Calculated properties

ordered Hf$_{0.5}$Zr$_{0.5}$O$_2$ (Pc), $\mathrm{W_{Hf}}$-$\mathrm{Ga_{Hf}}$ complex, polar orthorhombic phase, Hf and Zr in alternate (001) planes, charge 0, spin 1/2, about C1 symmetry, nucleus: O with 1 W at 1.94 Å, 1 Hf at 2.22 Å and 1 Zr at 2.22 Å, 1.94 Å from the atom with the most spin by PBEsol on HSE06 geometries => ¹⁷O A$_{iso}$ 2.29 MHz, axial component of the ¹⁷O hyperfine tensor, (A∥ − A$_{iso}$)/2 -8.37 MHz, ¹⁷O nuclear quadrupole coupling e²Qq/h 3.31 MHz, integrated spin magnetization in the atom's Voronoi volume 0.065 electrons
monoclinic O$_2$Zr (P2$_1$/c), $\mathrm{Ge_{Zr}}$-$\mathrm{C_{O}}$ complex, charge +1, spin 1/2, on the O site with 4 Zr at a mean 2.21 Å, about C1 symmetry, nucleus: O with 3 Zr at 2.09 to 2.22 Å, 2.83 Å from the atom with the most spin by HSE06 hybrid DFT (remark: this charge is never the stable one) => ¹⁷O A$_{iso}$ -5.25 MHz, axial component of the ¹⁷O hyperfine tensor, (A∥ − A$_{iso}$)/2 -1.39 MHz, ¹⁷O nuclear quadrupole coupling e²Qq/h 0.87 MHz, electric field gradient asymmetry parameter 0.50, integrated spin magnetization in the atom's Voronoi volume 0.009 electrons, s-projected spin magnetization within the atom's PAW sphere 0.001 electrons
corundum (Al$_2$O$_3$), $\mathrm{Mg_{Al}}$-$\mathrm{C_{Al}}$ complex, charge +1, spin 1/2, about C1 symmetry, nucleus: O with 4 Al at 1.84 to 1.98 Å, 2.61 Å from the atom with the most spin by DD-PBE0 on HSE06 geometries => ¹⁷O A$_{iso}$ -2.81 MHz, axial component of the ¹⁷O hyperfine tensor, (A∥ − A$_{iso}$)/2 -3.75 MHz, ¹⁷O nuclear quadrupole coupling e²Qq/h 2.24 MHz, integrated spin magnetization in the atom's Voronoi volume 0.018 electrons
sinoite (N$_2$OSi$_2$), $\mathrm{P_{Si}}$-$\mathrm{F_{O}}$ complex, charge -1, spin 1/2, about C1 symmetry, nucleus: O with 2 Si at 1.59 to 1.62 Å, 2.84 Å from the atom with the most spin by HSE06 hybrid DFT (remark: this charge is never the stable one) => ¹⁷O A$_{iso}$ -26.7 MHz, axial component of the ¹⁷O hyperfine tensor, (A∥ − A$_{iso}$)/2 -6.18 MHz, ¹⁷O nuclear quadrupole coupling e²Qq/h -5.39 MHz, electric field gradient asymmetry parameter 0.40, integrated spin magnetization in the atom's Voronoi volume 0.048 electrons, s-projected spin magnetization within the atom's PAW sphere 0.003 electrons
zircon-type HfO$_4$Si, $\mathrm{H_{i}}$-$\mathrm{Si_{Hf}}$ complex, charge 0, spin 1/2, about C1 symmetry, nucleus: O with 1 H at 0.98 Å, 1 Si at 1.64 Å and 1 Hf at 2.28 Å, 2.87 Å from the atom with the most spin by HSE06 hybrid DFT (remark: this charge is never the stable one) => ¹⁷O A$_{iso}$ -39.1 MHz, axial component of the ¹⁷O hyperfine tensor, (A∥ − A$_{iso}$)/2 -4.79 MHz, ¹⁷O nuclear quadrupole coupling e²Qq/h -6.35 MHz, electric field gradient asymmetry parameter 0.86, integrated spin magnetization in the atom's Voronoi volume 0.026 electrons, s-projected spin magnetization within the atom's PAW sphere 0.004 electrons
bixbyite O$_3$Y$_2$, $\mathrm{N_{O}}$-$\mathrm{Al_{Y}}$ complex, charge 0, spin 1/2, on the Y site with 6 O at a mean 2.28 Å, about C1 symmetry, nucleus: O with 3 Y at 2.17 to 2.20 Å, 2.83 Å from the atom with the most spin by PBEsol on HSE06 geometries => ¹⁷O A$_{iso}$ -10.2 MHz, axial component of the ¹⁷O hyperfine tensor, (A∥ − A$_{iso}$)/2 -11.6 MHz, ¹⁷O nuclear quadrupole coupling e²Qq/h 0.97 MHz, integrated spin magnetization in the atom's Voronoi volume 0.076 electrons
α-quartz O$_2$Si (P3$_2$21), $\mathrm{Ga_{Si}}$-$\mathrm{As_{Si}}$ complex, charge -1, spin 1/2, about C1 symmetry, nucleus: O with 1 Si at 1.62 Å and 1 As at 1.75 Å, 1.75 Å from the atom with the most spin by HSE06 hybrid DFT (remark: this charge is never the stable one) => ¹⁷O A$_{iso}$ -39.1 MHz, axial component of the ¹⁷O hyperfine tensor, (A∥ − A$_{iso}$)/2 -7.07 MHz, ¹⁷O nuclear quadrupole coupling e²Qq/h -7.71 MHz, electric field gradient asymmetry parameter 0.26, integrated spin magnetization in the atom's Voronoi volume 0.039 electrons, s-projected spin magnetization within the atom's PAW sphere 0.004 electrons
O$_4$SiZr (I4$_1$/amd), $\mathrm{Al_{Si}}$-$\mathrm{Al_{Si}}$ complex, charge -1, spin 1/2, about Cs symmetry, nucleus: O with 1 Al at 1.81 Å and 2 Zr at 2.22 to 2.34 Å, with the most spin by PBEsol on HSE06 geometries (remark: this charge is never the stable one) => ¹⁷O A$_{iso}$ -17.1 MHz, axial component of the ¹⁷O hyperfine tensor, (A∥ − A$_{iso}$)/2 -68.4 MHz, ¹⁷O nuclear quadrupole coupling e²Qq/h -6.66 MHz, integrated spin magnetization in the atom's Voronoi volume 0.470 electrons
monoclinic HfO2 (P21/c), Mg on Hf's site next to Sn on Hf's site, charge -1, spin 1/2, about C1 symmetry, nucleus: O with 3 Hf at 2.03 to 2.16 Å, 2.81 Å from the atom with the most spin by PBEsol on HSE06 geometries (remark: this charge is never the stable one) => ¹⁷O A$_{iso}$ -4.64 MHz, axial component of the ¹⁷O hyperfine tensor, (A∥ − A$_{iso}$)/2 -9.82 MHz, ¹⁷O nuclear quadrupole coupling e²Qq/h -1.11 MHz, integrated spin magnetization in the atom's Voronoi volume 0.062 electrons
monoclinic Ga$_2$O$_3$, $\mathrm{Vac_{O}}$-$\mathrm{Ca_{Ga}}$ complex, charge +2, spin 1/2, on the Ga site with 4 O at a mean 1.84 Å and the O site with 3 Ga at a mean 1.91 Å, about C1 symmetry, nucleus: O with 2 Ga at 1.90 to 2.06 Å and 1 Ca at 2.34 Å, with the most spin by DD-PBE0 on HSE06 geometries => ¹⁷O A$_{iso}$ -59.1 MHz, axial component of the ¹⁷O hyperfine tensor, (A∥ − A$_{iso}$)/2 -127 MHz, ¹⁷O nuclear quadrupole coupling e²Qq/h -12.8 MHz, integrated spin magnetization in the atom's Voronoi volume 0.841 electrons
rutile O$_2$Ti (P4$_2$/mnm), $\mathrm{Pt_{Ti}}$, charge +1, spin 1/2, about C1 symmetry, nucleus: O with 1 Pt at 1.97 Å and 2 Ti at 1.98 Å, 2.76 Å from the atom with the most spin by HSE06 hybrid DFT => ¹⁷O A$_{iso}$ -0.55 MHz, axial component of the ¹⁷O hyperfine tensor, (A∥ − A$_{iso}$)/2 -3.79 MHz, ¹⁷O nuclear quadrupole coupling e²Qq/h -7.06 MHz, electric field gradient asymmetry parameter 0.40, integrated spin magnetization in the atom's Voronoi volume 0.020 electrons, N$_p$↑ − N$_p$↓ in the atom's PAW sphere 0.015 electrons
MgO, $\mathrm{Ag_{Mg}}$, charge +2, spin 1/2, about D4h symmetry, nucleus: O with 5 Mg at 2.11 to 2.13 Å and 1 Ag at 2.17 Å, 2.17 Å from the atom with the most spin, mean of 2 alike by DD-PBE0 on HSE06 geometries => ¹⁷O A$_{iso}$ -58.5 MHz, axial component of the ¹⁷O hyperfine tensor, (A∥ − A$_{iso}$)/2 -42.3 MHz, ¹⁷O nuclear quadrupole coupling e²Qq/h -5.51 MHz, integrated spin magnetization in the atom's Voronoi volume 0.249 electrons
hexagonal La$_2$O$_3$ (P-3m1), $\mathrm{Sn_{La}}$, charge 0, spin 1/2, about C3v symmetry, nucleus: O with 5 La at 2.42 to 2.83 Å, 3.21 Å from the atom with the most spin, mean of 3 alike by DD-PBE0 on HSE06 geometries (remark: this charge is never the stable one) => ¹⁷O A$_{iso}$ -12.5 MHz, axial component of the ¹⁷O hyperfine tensor, (A∥ − A$_{iso}$)/2 -4.10 MHz, ¹⁷O nuclear quadrupole coupling e²Qq/h 1.04 MHz, integrated spin magnetization in the atom's Voronoi volume 0.035 electrons
tetragonal O$_3$SrTi, $\mathrm{Tc_{Ti}}$, charge +1, spin 1, about C1 symmetry, nucleus: O with 1 Tc at 1.97 Å, 1 Ti at 1.99 Å and 2 Sr at 2.69 to 2.70 Å, 1.97 Å from the atom with the most spin by r²SCAN on HSE06 geometries (remark: some of the distortion may be the host's own; in a test radical the isotropic part was over 25% off the all-electron value) => ¹⁷O A$_{iso}$ -5.46 MHz, axial component of the ¹⁷O hyperfine tensor, (A∥ − A$_{iso}$)/2 3.93 MHz
argutite (GeO$_2$), $\mathrm{N_{O}}$-$\mathrm{N_{O}}$ complex, charge -1, spin 1/2, about C1 symmetry, nucleus: O with 3 Ge at 1.86 to 2.00 Å, 2.68 Å from the atom with the most spin by PBEsol on HSE06 geometries => ¹⁷O A$_{iso}$ -1.39 MHz, axial component of the ¹⁷O hyperfine tensor, (A∥ − A$_{iso}$)/2 -2.94 MHz, ¹⁷O nuclear quadrupole coupling e²Qq/h 7.58 MHz, integrated spin magnetization in the atom's Voronoi volume 0.016 electrons